Simulation summary

ωB97M-V/C-PCM//B3LYP-D4 predicts that the aqueous oxidation of the Si-Si bond of SiHF2-SiH3 (a cluster model of silicon) by peracetic acid with HF (3 further explicit waters, etchant at 1 mol/L, its parts already together, multistep oxidation) (remark: this method missed its lab check) has an activation free energy at 25 °C (largest rise from the reactants or any earlier minimum) of 64.8 kJ/mol and a lg(k/s⁻¹) per bond from Eyring theory at 25 °C and c(preassociated etchant) = 1 mol/L of 1.4. PBE0-D3(BJ)/SMD//B3LYP-D4 predicts that H₃O⁺-assisted Si–O bond scission by HF in the hafnium silicate cluster SiF₃-OHf(OH)₃ in water (1 M pre-complexed etchant, +3 explicit H2O, associative route) (remark: this method missed its lab check; the metal has fewer neighbors than in many solids, so may react far more easily than its film; the metal may hold too few waters; forms with a further bridge, which can be much lower, were left out) has an activation free energy at 25 °C (largest rise from the reactants or any earlier minimum) of 42.9 kJ/mol and a lg(k/s⁻¹) per bond from Eyring theory at 25 °C and c(preassociated etchant) = 1 mol/L of 5.3. ωB97M-V/C-PCM//B3LYP-D4 gives the aqueous cleavage of the Sn-O bond of SnF3-OSn(OH)3 (a cluster model of SnO2) by H3PO4 (3 further explicit waters, etchant at 1 mol/L, an alternative to the lowest path found, a path on which the metal first binds the new group) (remark: this method missed its lab check; rough, as a constrained structure stands in for a saddle; the metal has fewer neighbors than in many solids, so may react far more easily than its film; the metal may hold too few waters; ωB97M-V's barriers on metals are below measured ones; forms with a further bridge, which can be much lower, were left out) an activation free energy at 25 °C (largest rise from the reactants or any earlier minimum) of 74.8 kJ/mol. ωB97M-V/SMD//B3LYP-D4 gives Sn–N bond scission by HCl(aq) in the SnF₃-NHSn(OH)₃ cluster model of an oxidized Sn nitride surface (1 M pre-complexed etchant, +3 explicit H2O, new metal-ligand bond forms first) (remark: this method missed its lab check; rough, as its top isn't a saddle; the metal has fewer neighbors than in many solids, so may react far more easily than its film; the metal may hold too few waters; ωB97M-V's barriers on metals are below measured ones; forms with a further bridge, which can be much lower, were left out) an activation free energy at 25 °C (largest rise from the reactants or any earlier minimum) of 96.5 kJ/mol and a lg(k/s⁻¹) per bond from Eyring theory at 25 °C and c(preassociated etchant) = 1 mol/L of -4.1. LC-ωPBE-D3(BJ)/SMD//B3LYP-D4 gives the aqueous-phase attack of H2O on the oxide of SiGe (modeled by the Ge(OH)₃-OSiH₃ cluster) with rupture of the Ge–O bond (no extra explicit H2O, [etchant] = 1 M, alternative associative pathway, not the lowest found) (remark: this method missed its lab check) an activation free energy at 25 °C (largest rise from the reactants or any earlier minimum) of 109.8 kJ/mol. ωB97M-V/SMD//B3LYP-D4 gives the aqueous cleavage of the Si-O bond of Si(OH)3-OSiH3 (a cluster model of SiO2) by H3PO4 (2 further explicit waters, etchant at 1 mol/L, associative path) (remark: this method missed its lab check) an activation free energy at 25 °C (largest rise from the reactants or any earlier minimum) of 64.4 kJ/mol, a log10 of the reaction rate per bond in 1/s from the Eyring equation at 25 °C with 1 M etchant of 1.5 and a base-10 logarithm of the second-order rate constant per bond in L/(mol·s) from the Eyring equation at 25 °C and infinite dilution of 1.5. LC-ωPBE-D3(BJ)/SMD//B3LYP-D4 predicts that the aqueous cleavage of the Si-O bond of Si(OH)3-OGe(OH)3 (a cluster model of SiGe's oxide) by HF with HCl (1 M pre-complexed etchant, +3 explicit H2O, associative route) (remark: this method missed its lab check) has an activation free energy at 25 °C (largest rise from the reactants or any earlier minimum) of 59.6 kJ/mol and a lg(k/s⁻¹) per bond from Eyring theory at 25 °C and c(preassociated etchant) = 1 mol/L of 2.4. PBE0-D3(BJ)/SMD//B3LYP-D4 predicts that the aqueous cleavage of the Si-N bond of Si(NH2)3-NH2 (a cluster model of silicon nitride) by HF (4 further explicit waters, etchant at 1 mol/L, an alternative to the lowest path found, associative path) (remark: this method missed its lab check; ωB97M-V's Si-N barriers are far below those from measured etch rates) has an activation free energy at 25 °C (largest rise from the reactants or any earlier minimum) of 32.9 kJ/mol.